{"compound": "ordered Cd0.25Hg0.75Te", "space_group": "Pmm2", "method": "hybrid DFT (HSE06)", "formation energy [eV per atom]": -0.36}
{"compound": "ZrGeO4", "space_group": "Cmmm", "method": "N12", "formation energy [eV per atom]": -2.47}
{"compound": "WRh2Cu", "space_group": "Pmmm", "method": "r²SCAN+D3(BJ)-ATM", "formation energy [eV per atom]": -0.13}
{"compound": "Co2Ni2Ga3Hg", "space_group": "Fmmm", "method": "r²SCAN+rVV10", "remark": "doubtful: it includes the strain energy of another functional's geometry", "formation energy [eV per atom]": -0.06}
{"compound": "NbRh2Pt", "space_group": "P4/mmm", "method": "PET-MAD-S 1.6 (machine-learned potential)", "formation energy [eV per atom]": -0.67}
{"compound": "ZrTe2S6", "space_group": "C2/m", "method": "r²SCAN+D3(BJ)", "formation energy [eV per atom]": -0.61}
{"compound": "In7P3As3Sb", "space_group": "R3m", "method": "DFT-LDA", "remark": "doubtful: it includes the strain energy of another functional's geometry", "formation energy [eV per atom]": -0.17}
{"compound": "Na2TlBiIBr5", "space_group": "P1", "method": "r²SCAN+D4", "remark": "doubtful: it includes the strain energy of another functional's geometry", "formation energy [eV per atom]": -1.35}
{"compound": "ZnAl2SiN4", "space_group": "I-42m", "method": "DFT (r2SCAN)", "formation energy [eV per atom]": -1.29}
{"compound": "ZrNiZnAl", "space_group": "P-3m1", "method": "BEEF-vdW", "formation energy [eV per atom]": -0.43}
{"compound": "TeAsCl", "space_group": "P63mc", "method": "RPA@r²SCAN", "formation energy [eV per atom]": -0.34}
{"compound": "AuAlO2", "space_group": "Pna21", "method": "optPBE-vdW", "formation energy [eV per atom]": -1.91}
{"compound": "GaTaO4", "space_group": "I41md", "method": "DFT (PBEsol)", "formation energy [eV per atom]": -2.46}
{"compound": "Zn3Al", "space_group": "R-3m", "method": "DFT (r2SCAN)", "formation energy [eV per atom]": 0.03}
{"compound": "RbS3Br", "space_group": "R3m", "method": "DFT (r2SCAN)", "formation energy [eV per atom]": -0.43}
{"compound": "NaScTe2", "space_group": "R-3m", "method": "DFT-LDA", "remark": "doubtful: it includes the strain energy of another functional's geometry", "formation energy [eV per atom]": -1.18}
{"compound": "NaMgAs", "space_group": "F-43m", "method": "PET-OMAD-S+D3(BJ) (machine-learned potential)", "formation energy [eV per atom]": -0.54}
{"compound": "ZrSi2C3", "space_group": "Imm2", "method": "PET-OMAD-S (machine-learned potential)", "formation energy [eV per atom]": -0.06}
{"compound": "Li4CuPBrCl", "space_group": "Imm2", "method": "DFT (PBEsol)", "formation energy [eV per atom]": -0.99}
{"compound": "ordered ZnS0.6Se0.4", "space_group": "C2", "method": "DFT (r2SCAN)", "formation energy [eV per atom]": -0.93}
{"compound": "Zn2GeSiAs4", "space_group": "I-42m", "method": "MACE-MPA-0 (machine-learned potential)", "formation energy [eV per atom]": -0.16}
{"compound": "WVN", "space_group": "C2/m", "method": "SevenNet-0 (machine-learned potential)", "formation energy [eV per atom]": -0.52}
{"compound": "ZrTi3O2S2", "space_group": "P3m1", "method": "DFT (PBEsol)", "formation energy [eV per atom]": -1.97}
{"compound": "GaAlBAs3", "space_group": "P3m1", "method": "WC", "formation energy [eV per atom]": -0.06}
{"compound": "LaGaSeS", "space_group": "Pm", "method": "DFT (PBEsol)", "formation energy [eV per atom]": -1.45}
{"compound": "HfSc2Mn3Ge3", "space_group": "Amm2", "method": "DFT (PBEsol)", "formation energy [eV per atom]": -0.60}
{"compound": "Y3Ag2Al", "space_group": "P4/mmm", "method": "DFT (PBEsol)", "formation energy [eV per atom]": -0.38}
{"compound": "TaAs2", "space_group": "P6222", "method": "PET-OMat-S (machine-learned potential)", "formation energy [eV per atom]": -0.12}
{"compound": "Sr2CuZnN", "space_group": "P4/mmm", "method": "hybrid DFT (HSE06)", "formation energy [eV per atom]": -0.16}
{"compound": "BeHg4S5", "space_group": "I-4", "method": "DFT (r2SCAN)", "formation energy [eV per atom]": -0.41}
{"compound": "Ti2AgAl3", "space_group": "Cmmm", "method": "PET-OMat-S (machine-learned potential)", "formation energy [eV per atom]": -0.33}
{"compound": "Cd4S2SeTe", "space_group": "R3m", "method": "PET-MAD-S 1.6 (machine-learned potential)", "formation energy [eV per atom]": -0.72}